formula	system	method	remark	result
gaseous NbO(OH)	name: hydroxooxoniobium	CCSD(T)//ωB97X-D3(BJ)	not checked against measurements; a ground state's spin is unsure	adiabatic electron affinity EA_ad 1.13 eV; anion vertical electron detachment energy (VEDE) 1.29 eV
gaseous CH3C(CH2)CHCH	-	ωB97M-V//ωB97X-D3(BJ)	not checked against measurements	adiabatic electron affinity EA_ad 1.12 eV
gaseous MoCl4(NHMe)	name: tetrachloro(methylamido)molybdenum	ωB97M-V//ωB97X-D3(BJ)	not checked against measurements	adiabatic electron affinity EA_ad 3.86 eV
gaseous Mo(allyl)	name: (allyl)molybdenum	ωB97M-V//ωB97X-D3(BJ)	not checked against measurements; a ground state's spin is unsure	adiabatic electron affinity EA_ad 0.56 eV; anion vertical electron detachment energy (VEDE) 0.54 eV
gaseous Mo(NCMe)2	name: bis(acetonitrile)molybdenum	ωB97M-V//ωB97X-D3(BJ)	not checked against measurements; spin-contaminated	adiabatic electron affinity EA_ad 0.45 eV; anion vertical electron detachment energy (VEDE) 1.50 eV
gaseous SiHF2Br	name: bromodifluorosilane	CCSD(T)//ωB97X-D3(BJ)	not checked against measurements	adiabatic electron affinity EA_ad 0.04 eV; anion vertical electron detachment energy (VEDE) 2.44 eV
gaseous iBu	name: isobutyl radical	PBE0-D3(BJ)//ωB97X-D3(BJ)	this method's mean absolute error is over its lab check's limit	adiabatic electron affinity EA_ad -0.07 eV
gaseous RhCp(thf)	name: (cyclopentadienyl)(tetrahydrofuran)rhodium	r2SCAN-D4//ωB97X-D3(BJ)	not checked against measurements; a ground state's spin is unsure	AEA to a weakly bound anionic complex of fragments 0.17 eV; negative-ion vertical detachment energy (ion made up of loosely held fragments) 1.05 eV
gaseous ZnMe(py)	name: methyl(pyridine)zinc	ωB97M-V//ωB97X-D3(BJ)	not checked against measurements	AEA to a weakly bound anionic complex of fragments 0.59 eV
gaseous C6H2F3 (SMILES Fc1[c]cc(F)c(F)c1)	-	ωB97M-V//ωB97X-D3(BJ)	not checked against measurements	adiabatic electron affinity EA_ad 2.25 eV
gaseous SiMe3Br	name: bromotrimethylsilane	PBE0-D3(BJ)//ωB97X-D3(BJ)	not checked against measurements; the ion is at best metastable	AEA to a weakly bound anionic complex of fragments -0.54 eV; negative-ion vertical detachment energy (ion made up of loosely held fragments) 3.32 eV
gaseous HfF2(NMe2)2	name: bis(dimethylamido)difluorohafnium	B2GP-PLYP-D3(BJ)//ωB97X-D3(BJ)	not checked against measurements; the ion is at best metastable; a dipole-bound anion wouldn't show in this basis	adiabatic electron affinity EA_ad -0.19 eV
gaseous SiH2Br2	name: dibromosilane	ωB97M-V//ωB97X-D3(BJ)	not checked against measurements	adiabatic electron affinity EA_ad 0.66 eV; anion vertical electron detachment energy (VEDE) 2.60 eV
gaseous C4H2F3 (SMILES F[C]1C=CC1(F)F)	-	ωB97M-V//ωB97X-D3(BJ)	not checked against measurements	adiabatic electron affinity EA_ad 1.12 eV
gaseous VCl2(SMe)	name: dichloro(methanethiolato)vanadium	ωB97M-V//ωB97X-D3(BJ)	not checked against measurements	adiabatic electron affinity EA_ad 2.65 eV
gaseous Zn(OPh)	name: (phenoxo)zinc	ωB97M-V//ωB97X-D3(BJ)	not checked against measurements	adiabatic electron affinity EA_ad 2.29 eV
gaseous AlF3(NHMe2)	name: (dimethylamine)trifluoroaluminium	PBE0-D3(BJ)//ωB97X-D3(BJ)	not checked against measurements; the ion is at best metastable; a dipole-bound anion wouldn't show in this basis	AEA to a weakly bound anionic complex of fragments -0.54 eV
gaseous Ta(NtBu)Br2	name: dibromo(tert-butylimido)tantalum	ωB97M-V//ωB97X-D3(BJ)	not checked against measurements; a ground state's spin is unsure; spin-contaminated	adiabatic electron affinity EA_ad 1.56 eV; anion vertical electron detachment energy (VEDE) 1.62 eV
gaseous Al(iBu)3	name: triisobutylaluminium (TIBA)	r2SCAN-D4//ωB97X-D3(BJ)	not checked against measurements; the ion is at best metastable	adiabatic electron affinity EA_ad 0.26 eV; anion vertical electron detachment energy (VEDE) 1.01 eV
gaseous WF5(NMe3)	name: pentafluoro(trimethylamine)tungsten	ωB97M-V//ωB97X-D3(BJ)	not checked against measurements	adiabatic electron affinity EA_ad 1.77 eV
gaseous CuCl(C2Me2)	name: (2-butyne)chlorocopper	PBE0-D3(BJ)//ωB97X-D3(BJ)	not checked against measurements	adiabatic electron affinity EA_ad 0.56 eV; anion vertical electron detachment energy (VEDE) 2.38 eV
gaseous Co(CO)2(OH2)	name: aquadicarbonylcobalt	ωB97M-V//ωB97X-D3(BJ)	not checked against measurements; a ground state's spin is unsure; spin-contaminated	AEA to a weakly bound anionic complex of fragments 0.78 eV
gaseous Fe(C4H6)(CO)3	name: (butadiene)tricarbonyliron	ωB97M-V//ωB97X-D3(BJ)	not checked against measurements; the double hybrid and the other functionals disagree	EA_ad (rearranged anion structure) 0.66 eV; vertical photodetachment energy of the anion in its rearranged form 2.46 eV
gaseous CF3C(CF2)CH2	-	ωB97M-V//ωB97X-D3(BJ)	not checked against measurements	adiabatic electron affinity EA_ad 1.21 eV